First-principles data

Q: What does TASK give for a thin (110)-oriented layer of Cs2LiFeCl6 (thickness ≈ 14 Å) (remark: not the ground state)?
A: The net spin moment is 0.5 μB per atom.

Q: What does DFT (PBEsol) give for a (10-10) film of Au5Ag (about 9 Å thick ({11-20} on the underlying hexagonal axes), with Ni for the outermost Au) (remark: doubtful)?
A: The net spin moment is 0.2 μB per atom.

Task: estimate the r2SCAN meta-GGA result for Rb2CoF6 (Fm-3m).
Answer: net spin moment 0.6 μB per atom

Q: What does DFT (PBEsol) give for NiAgCu3 (Cm)?
A: The net spin moment is 0.0 μB per atom.